First-principles data

At the r2SCAN+rVV10 level, C11H9ClN2 in P-1 shows a formation energy of -0.03 eV atom⁻¹. At the r2SCAN meta-GGA level, PuCu6Al6 in Immm, no. 71 shows a formation energy of -0.34 eV atom⁻¹. According to r2SCAN meta-GGA, Sm3Tb(PO4)4 in Cm, no. 8 has a formation energy of -3.28 eV atom⁻¹. At the r2SCAN meta-GGA level, Mg5Ag6Ga in Immm, no. 71 shows a formation energy of -0.18 eV atom⁻¹.